First-principles data

reaction SiH(OSiH3)(SiH3)-SiH3 + HF2⁻ (Si-Si cleavage, aqueous, Si native oxide cluster model), 3 further explicit waters, etchant at 1 mol/L, associative path
functional: PBE0-D3(BJ)/SMD//B3LYP-D4
remark: this method missed its lab check
Gibbs free energy barrier at 25 °C (largest rise from the reactants or any preceding minimum): 80.2 kJ/mol
log10 of the reaction rate per bond in 1/s from the Eyring equation at 25 °C with 1 M etchant: -1.3